{"compound": "ReMoS4", "system": "isolated sheet, -0.8% in-plane uniaxial strain perpendicular to the shortest lattice vector", "method": "PBEsol", "lattice constant a [Å]": 3.087, "lattice constant b [Å]": 5.412, "mean distance to the nearest neighbour [Å]": 2.377, "height between the outermost atoms [Å]": 3.306, "shortest distance from Mo to its first shell of neighbours [Å]": 2.394, "longest distance from Mo to its first shell of neighbours [Å]": 2.432}
{"compound": "PdWS3Se", "space_group": "P3m1", "method": "rev-vdW-DF2", "lattice constant a [Å]": 3.388, "lattice constant c [Å]": 11.47, "density [g/cm³]": 6.777, "mean distance to the nearest neighbour [Å]": 2.432, "shortest distance from W to its first shell of neighbours [Å]": 2.450, "longest distance from W to its first shell of neighbours [Å]": 2.453}
{"compound": "La2FeTiS6", "space_group": "Fm-3m, cubic", "system": "6 GPa", "method": "PBEsol", "lattice constant a [Å]": 8.929, "density [g/cm³]": 5.354, "mean distance to the nearest neighbour [Å]": 2.377, "shortest distance from La to its first shell of neighbours [Å]": 3.158, "longest distance from La to its first shell of neighbours [Å]": 3.158, "change in volume [%]": -4.933}
{"compound": "FeCoO2", "space_group": "P3m1", "system": "-1.5% uniaxial strain along [0001]", "method": "PBEsol", "lattice constant a [Å]": 3.072, "lattice constant c [Å]": 13.67, "density [g/cm³]": 6.545, "mean distance to the nearest neighbour [Å]": 2.100, "shortest distance from Co to its first shell of neighbours [Å]": 2.091, "longest distance from Co to its first shell of neighbours [Å]": 2.114}
{"compound": "Zr2TiN3", "space_group": "P-3m1", "system": "-0.5% biaxial strain in the (0001) plane", "method": "PBEsol", "lattice constant a [Å]": 3.133, "lattice constant c [Å]": 7.714, "density [g/cm³]": 6.897, "mean distance to the nearest neighbour [Å]": 2.203, "shortest distance from Ti to its first shell of neighbours [Å]": 2.155, "longest distance from Ti to its first shell of neighbours [Å]": 2.155}
{"compound": "MgCdZn2Te4", "space_group": "Pm", "method": "PBEsol", "lattice constant a [Å]": 7.637, "lattice constant b [Å]": 4.423, "lattice constant c [Å]": 7.720, "density [g/cm³]": 5.244, "mean distance to the nearest neighbour [Å]": 2.672, "β of the conventional cell [°]": 109.2}
{"compound": "HfZrO4", "space_group": "Pc, monoclinic", "system": "-0.5% equibiaxial strain in (001)", "method": "PBEsol", "lattice constant a [Å]": 5.007, "lattice constant b [Å]": 5.211, "lattice constant c [Å]": 5.070, "density [g/cm³]": 8.377, "mean distance to the nearest neighbour [Å]": 2.060, "shortest distance from O to its first shell of neighbours [Å]": 2.025}
{"compound": "GeSi2C2Sn", "space_group": "P3m1, trigonal", "system": "ε_[11-20] = -0.8%, uniaxial", "method": "PBEsol", "lattice constant a [Å]": 3.484, "lattice constant c [Å]": 17.57, "density [g/cm³]": 4.907, "mean distance to the nearest neighbour [Å]": 2.034, "shortest distance from C to its first shell of neighbours [Å]": 1.863, "longest distance from C to its first shell of neighbours [Å]": 2.170}
{"compound": "zircon-type LuVO4", "system": "ε_[001] = +3%, uniaxial", "method": "PBE", "lattice constant a [Å]": 7.030, "lattice constant c [Å]": 6.444, "density [g/cm³]": 6.046, "mean distance to the nearest neighbour [Å]": 1.812, "shortest distance from O to its first shell of neighbours [Å]": 1.724, "longest distance from O to its first shell of neighbours [Å]": 1.724, "expt.": "unstrained LuVO4 (ZrSiO4 type, I41/amd): a = 7, c = 6.21 Å; unstrained LuVO4 (zircon type, I41/amd): density = 6.23 g/cm³"}
{"compound": "La2Pd4Ga3Al3", "space_group": "P6/mmm, hexagonal", "method": "PBEsol", "lattice constant a [Å]": 5.432, "lattice constant c [Å]": 8.478, "density [g/cm³]": 7.616, "mean distance to the nearest neighbour [Å]": 2.703, "shortest distance from Al to its first shell of neighbours [Å]": 2.585, "longest distance from Al to its first shell of neighbours [Å]": 2.716}
{"compound": "GeSi9", "space_group": "R3m, rhombohedral", "system": "-0.75% equibiaxial strain in (0001)", "method": "PBE", "lattice constant a [Å]": 3.857, "lattice constant c [Å]": 47.69, "density [g/cm³]": 2.639, "mean distance to the nearest neighbour [Å]": 2.364, "shortest distance from Ge to its first shell of neighbours [Å]": 2.383, "longest distance from Ge to its first shell of neighbours [Å]": 2.421}
{"compound": "Ag4AsF", "space_group": "R-3m, rhombohedral", "method": "PBEsol", "lattice constant a [Å]": 4.753, "lattice constant c [Å]": 15.29, "density [g/cm³]": 8.753, "mean distance to the nearest neighbour [Å]": 2.460}